{"compound": "gaseous Rh(OH)3⁺", "system": "doublet, cation of: trihydroxorhodium", "method": "ωB97X-D3(BJ)", "Hirshfeld charge q(Rh) [e]": 0.95, "minimum Hirshfeld charge of any OH ligand [e]": 0.01, "maximum OH ligand charge (Hirshfeld) [e]": 0.02, "Hirshfeld spin on Rh": 0.85, "min. Hirshfeld spin pop. per OH ligand": 0.04, "highest hydroxo-ligand spin population (Hirshfeld)": 0.07}
{"compound": "O-O dimer formed by self-trapped holes (peroxide, defect charge +2) in an amorphous oxide with cation ratio In:Ga:Zn = 3:2:1", "system": "within a few Å of an O site at EV, initially d(O–Ga) = 1.80 Å, d(O–Zn) = 2.03 Å and d(O–In) = 2.11 Å", "method": "DD-PBE0", "remark": "a learned potential made the glass; not checked against measurements, and a related check on crystals missed; one site in one model", "charge-state transition level (2+/0) under the CBM [eV]": 2.07, "charge-state transition level (2+/0) referenced to the VBM [eV]": 0.97}